Simulation summary

Crystal & System & Method & Remark & net number of Sc atoms deposited per unit area per cycle at 100 °C [atoms/nm²] \\
\hline
thermal ALD of ScSi on Sc/Si-terminated ScSi(010) (axes c < a < b) from Sc(Me-amd)Cp2, then SiCl4, then H2 & doses: 10 Pa for 2 s then 100 Pa for 10 s then 100 Pa for 10 s, with 5 s purges, Me-amd: N,N'-dimethylacetamidinate & a mean-field microkinetic model on r2SCAN+rVV10//rev-vdW-DF2 (worse than guessing on published processes) & this model missed its lab check; the model has no silicide that is richer in Si; the precursor already loosens a ligand as it lands; the model has no sink for the precursor's carbon, so any that stays limits growth; some by-products' volatility is assumed; saturation is unsure, as dense layers rebuild the surface; no growth of ScSi, with solid ScCl3 favoured; that may be false, as this functional puts deposition too far uphill & 0.00 \\